[GGA-PBEsol] FePI [Pmn2₁], neutral iron vacancy, 24-atom supercell, referenced to the pure elements: defect formation energy = 1.68 eV